Computed values

Crystal; Symmetry; System; Method; Remark; Result
S impurity in a Σ5(001) twist boundary of FCC Cu; -; occupying Cu lattice sites, 3.13 solutes per nm²; LAK + Landauer transport; "the same calculation in r2SCAN missed its lab check on pure metals' clean boundaries; the solute changed the boundary's structure; may not be converged"; "increase in resistance-area product over the clean boundary 0.541 fΩ m²; ASR (area-specific resistance) 0.697 fΩ m²; average reflection probability R 43.5 %; Landauer conductance divided by cross-sectional area 0.6233 ×10¹⁵ S/m²"
adsorbate-free W (110) facet; -; "N atom (in C8H23HfN4; bonded to 2 C and Hf, and to W of the surface; one of 3 alike) of reacted Hf(NMe2)4 (split into C8H23HfN4 (on W) and H (on W)), coverage = 0.88/nm2"; r²SCAN ΔSCF on r²SCAN+rVV10 geometries; "not checked against measurements; other products may be lower"; "N 1s core-level shift relative to N bonded to 2 C and Hf in gas-phase Hf(NMe2)4 (adsorbate-free surface's work function added) 0.78 eV; N 1s core-level shift in the initial-state approximation, referenced to N bonded to 2 C and Hf in gaseous tetrakis(dimethylamido)hafnium and vacuum-aligned by adding the adsorbate-free surface's work function 2.91 eV; final-state (screening) part of the N 1s shift (relative to N bonded to 2 C and Hf in gaseous Hf(NMe2)4, after adding the adsorbate-free surface's work function) -2.13 eV"
(001) CuCl2; -; reaction Cu* + 2 Cl* + 2 pyridine(g) → Cu vacancy + CuCl2(py)2(g) (py = pyridine) at a top Cu atom (originally bonded to 4 Cl), 1.67 nm² surface cell; HSE06-D3(BJ)//r²SCAN+rVV10; "not checked against measurements; a lower magnetic state may exist; its electronic state is in doubt"; overall reaction energy per removed atom 1.37 eV
Ta2N; P-31m, #162; V_N–Cl complex, most stable of the nonequivalent N vacancy sites; RPBE on rescaled r²SCAN geometries; "not checked against measurements; the lowest interstitial has a host atom off its site, which may take a high barrier to reach"; "log10 of the vacancy concentration per host atom required to trap 50% of the Cl at 100 °C -31.5; log10 of the vacancy concentration per host atom required to trap 50% of the Cl at 400 °C -17.6; log10 of the vacancy concentration per host atom required to trap 50% of the Cl at 800 °C -11.1"
Ti; P63/mmc, #194; interstitial sulfur at the prism-plane ⟨a⟩-type edge dislocation, Burgers vector b = 1/3⟨11-20⟩, dislocation line ∥ [0001], glide plane (1-100), defect spacing along the line 9.2 Å; GGA-PBEsol; -; "distance between S and its closest neighboring atom at the core 2.35 angstrom; net charge of S at the dislocation core from Löwdin population analysis -0.14 e; distance from the dislocation core center to the most stable site 1.8 angstrom; Voronoi excess volume of its most favourable core site before segregation 3.4 %"
free-standing (101) slab of polar orthorhombic (Pca21) HfO2 with 8 cation layers; -; polar axis along c, N-for-O substitution on the positive face and H⁺ adsorption on the negative face, 1 of each per 36 Å² cell; HSE06 on r²SCAN+rVV10 geometries; not checked against measurements; "surface energy per unit area (mean of both faces, relative to the crystal and free NH3 and H2O at 0 K) 1.9 J m-2; relative energy (references: monoclinic P21/c bulk, free NH3 and free H2O, 0 K) 615.5 meV per cation; relative energy of the parent bulk polymorph, referenced to bulk monoclinic P21/c 72.4 meV per cation; energy change relative to the clean slab per surface charge pair added, with NH3 uptake and H2O release (negative if favourable) -0.048 eV"
layer of H(ads) on Si-terminated hex-MoSi2(10-11); -; surface cell area 1.07 nm²; rev-vdW-DF2; "not checked against measurements; lies above a mixture of thinner and denser layers in rev-vdW-DF2"; E_f per adsorbate at 9.4 nm⁻² (average, referenced to H2(g)) -0.24 eV
heavily doped InP (F-43m) with 3.7% substitution of P by O ([O] = 7.3×10²⁰ cm⁻³); -; periodic dopant array, charge state q = 0, cell fixed to the undoped r2SCAN+rVV10 lattice, no SOC; HSE06 on r²SCAN geometries; "not checked against measurements; its carriers are neither clearly free nor bound"; "theoretical average position of the impurity-derived gap band with respect to the valence band top 1.24 eV; theoretical minimum energy E_min of the impurity-derived gap states (vs. VBM) 0.32 eV; theoretical in-gap impurity band top (VBM = 0) 1.59 eV; in-gap impurity band (IB) occupancy 50 %; fraction of the in-gap impurity band localized on O 7 %; contribution from the neighbours of O to the impurity band in the band gap 40 %"
V_O with added H near the a-HfO2/a-SiO2 interface; -; 0.3 Å from interface 1 on the amorphous HfO2 side; HISS; "one site in one model; the passivant doesn't stay bonded at the defect; includes a wider rearrangement of the stack; the same calculation in HSE06 missed its lab check"; thermodynamic charge-state transition energy (+3/+1) measured from the valence band top of amorphous HfO2 2.99 eV
hydroxylated (0001) surface of α-Al2O3 with a bridging OH coverage of 15.3 per nm²; -; ordered monolayer of the aminosilane C6H17NSi (O-H* + R-SiMe2(NMe2) → O-SiMe2R* + HNMe2, R = ethyl), 2.04 molecules/nm², 2 per cell; BEEF-vdW on rev-vdW-DF2 geometries; not checked against measurements; reaction energy per molecule relative to the uncoated surface and gas-phase molecules (negative = favorable) -0.34 eV
amorphous In-Ga-Zn oxide (In:Ga:Zn = 3:1:1); -; In atom (bonded to 5 O at 2.09 to 2.30 Å), defect-free, quenched sample 3; r²SCAN; "such values missed their lab check, which had only other elements; a learned potential made the glass"; "QCC C_Q for In-115 128 MHz; η (EFG) 0.45"
body-centered cubic Sr; -; r²SCAN geometry; PBEsol + Boltzmann transport with a constant mean free path; the same calculation in r2SCAN missed its lab check; "apparent Hall density at T = 295 K based on the magnitude of the average RH 0.550 ×10²² cm⁻³; Hall mobility at 295 K divided by the mean free path in nm 3.40 cm² V⁻¹ s⁻¹"
Si; Fd-3m, #227; chromium interstitial at the extrinsic Frank partial, Burgers vector 1/3⟨111⟩, line along ⟨110⟩, fault plane (111), core structure: 5/7 ring, with every atom fourfold, one defect per 15.4 Å of line; HSE06 on r²SCAN geometries; not checked against measurements; "equilibrium charge state q at the dislocation core for EF = E_VBM + Eg/2 1 e; lowest-formation-energy charge state in the bulk crystal, EF at midgap 1 e; +1/0 charge-state transition energy at the dislocation core, referenced to the bulk valence band edge 0.58 eV"
V_O near the a-Al2O3/bixbyite-In2O3(001) interface; -; at a depth of 7.3 Å from interface 1 in bixbyite In2O3; HSE; "one site in one model; one charge is only metastable; this method missed its lab check"; "EV-referenced ε(+2/+1) of bixbyite In2O3 2.66 eV; EV-referenced ε(+1/0) of bixbyite In2O3 2.72 eV"
amorphous Si3N4 with surface densities of 4.3 NH2 and 4.3 NH per nm²; -; "bis(acetylacetonato)dioxomolybdenum adsorbed on a full inhibitor layer of acetylacetone (enol) (bound by Hacac + NH2* → C5H7O2* + NH3; 3.4 per nm²), 1.16 nm² supercell"; r²SCAN+rVV10; "not checked against measurements; crowded by its periodic images; one patch of a glass that a learned potential made; the slab has a lower form"; molecular adsorption energy (negative if bound) -1.09 eV
aqueous cleavage of the Si-O bond of Si(OH)3-OH by water (helped by H3PO4); -; 3 additional explicit water molecules, 1 M etchant, associative mechanism; ωB97M-V/C-PCM//B3LYP-D4; this method missed its lab check; "overall free-energy barrier ΔG‡ (25 °C, largest climb from the reactants or any earlier minimum) 94.2 kJ/mol; base-10 logarithm of the per-bond Eyring rate in s⁻¹ at 25 °C and an etchant concentration of 1 mol L⁻¹ -3.7"